{"compound": "Cu2ZrGeS4", "space_group": "Pm", "method": "r2SCAN", "net moment [μB/atom]": 0.00}
{"compound": "D022 TaAl3", "method": "r2SCAN+rVV10", "net moment [μB/atom]": 0.00}
{"compound": "LiAlO2", "space_group": "P41212", "method": "r2SCAN", "net moment [μB/atom]": 0.00}
{"compound": "CuPN2", "space_group": "I-42d", "method": "HSE06", "net moment [μB/atom]": 0.00}